Formula & Space group & Method & Energy of formation [eV per atom] \\
\hline
Co2Zr2TiHfSi4 & C222, #21 & r²SCAN & -0.54 \\
GaPd2RhSc4 & R-3m, #166 & PBEsol & -0.86 \\